First-principles data

Si dangling bond (Si₂Ge back-bonds) near the interface of HfO2/SiO2 with Si0.75Ge0.25(001) strained to the Si lattice, 0.4 Å into the Si0.75Ge0.25 from interface 1, the upper (001) face of Si0.75Ge0.25 against SiO2, total charge 0, reaction: Si-H + H′2 → Si-H′ + HH′ by RPBE (remark: one path at one site in one model; more than one step, with one saddle converged; the same calculation in HSE06 missed its lab check) → energy of the transition state relative to the neutral passivated site alone and H2 in the gas 2.61 eV